YScGa2N4 [Cm], at p = 6 GPa by GGA-PBE (remark: doubtful) → average electron effective mass 0.19 mₑ
lithium niobite [P6_3/mmc], at p = 3 GPa by mBJ → average electron effective mass 1.82 mₑ